First-principles data

formula  functional  remark  result
MoO(OH)I2* → MoO2I2* + H* on Mo(321)  harmonic transition-state theory on r2SCAN+rVV10//rev-vdW-DF2  the same calculation in rev-vdW-DF2 missed its lab check on barriers; a bond is so stretched that an adsorbate may be little more than its pieces; the barrier may be far too high, as the path may not begin at the reactant's lowest pose  log10 k_fwd (s⁻¹) at 200 °C 5.9; log10 k_fwd (s⁻¹) at 300 °C 7.1; log10 k_fwd (s⁻¹) at 400 °C 8.0
CH2C(C)CH2* → CH2C(C)CH* + H* on Ru(10-11)  harmonic transition-state theory on rev-vdW-DF2  this method missed its lab check on barriers  log10 k_fwd (s⁻¹) at 200 °C 8.4; log10 k_fwd (s⁻¹) at 300 °C 9.2; log10 k_fwd (s⁻¹) at 400 °C 9.7; log10 of the site-normalized backward rate constant in s⁻¹ at unit coverages, 300 °C 6.9